First-principles data

Formula, Symmetry, Case, Theory, Remark, Result
C₆H₂₈N₆S₆Pb₂, P1̄, -, r2SCAN, doubtful: the cell isn't fully relaxed; without LO-TO splitting, highest-frequency Γ mode without LO–TO splitting 3448 cm⁻¹
Ag1 Ga1 Se4 Sn1, Imma, -, r2SCAN, -, calculated direct band gap 0.355 eV
C3 Ga2 Zr5, R3̄m, -, PET-MAD-S 1.6 (machine-learned potential), -, elastic stiffness coefficient c44 93.00 GPa; ν (Hill average) 0.205; longitudinal sound speed in the polycrystalline material 6.413 km/s; transverse elastic wave velocity in the polycrystal 3.908 km/s; θD from elastic constants 507.4 K
PdAu2Zn2, R-3m, -, PET-OMat-S (machine-learned potential), -, K0 123 GPa
Cd1 Hg4 Mg1 S6, Cm, "ε_[100] = +1.6%, uniaxial", PET-OMat-S (machine-learned potential), -, cell volume per atom 26.3 Å³/atom
As1 C2 Cd1 Hf4, P6̄m2, -, SCAN, -, DOS near EF (about ±0.2 eV) 0.462 states/eV per atom
In1 Ni2 U2, P4/mbm, +1.6% equibiaxial strain in (001), r2SCAN, -, DOS near EF (about ±0.2 eV) 1.844 states/eV per atom; spin polarisation near the Fermi level 57.10 %; highest spin magnetic moment among all atomic sites 1.740 Bohr magnetons
Ag8 Al2 P1, C2/m, -, r2SCAN, -, DOS near EF (about ±0.4 eV) 0.297 states/eV per atom